HISS gives a Ga vacancy near the interface of Al2O3 on GaN(0001) (4.2 Å into the GaN from interface 2, the N face, (000-1), of GaN against Al2O3, at a site bonded to 4 N) (remark: one site in one model; the defect moves or rebonds away from this site; includes a wider rearrangement of the stack; not converged with the cell's size; the same calculation in HSE06 missed its lab check) a +3/0 trap level above the GaN valence band edge of 1.29 eV. r2SCAN meta-GGA gives interstitial hydrogen near the interfaces of SiO2 with the two polar faces of GaN (in GaN, 2.2 Å from interface 2 on its N face (000-1) facing SiO2, relaxed with 1 N bond(s) at charge +1 and 3 Ga bond(s) at charge -1) (remark: one site in one model; a metastable level in HSE06; the same calculation in HSE06 missed its lab check) a 0/-1 trap level above the GaN valence band edge of 1.16 eV. TASK predicts that an N vacancy near the interface of Si3N4 on the polar faces of GaN (4.0 Å into amorphous Si3N4 from interface 2 (N face, (000-1), of GaN), site bonded to 3 Si) (remark: one site in one model; a metastable level in HSE06; the same calculation in HSE06 missed its lab check) has a +2/+1 trap level above the GaN valence band edge of 0.77 eV. TASK predicts that an N vacancy near the interface of pseudomorphic Al0.25Ga0.75N on GaN(0001) (6.2 Å into the GaN from interface 2, the N face, (000-1), of GaN against Al0.25Ga0.75N, at a site bonded to 4 Ga) (remark: one site in one model; a metastable level in HSE06; the same calculation in HSE06 missed its lab check) has a +3/+2 trap level above the GaN valence band edge of 0.04 eV.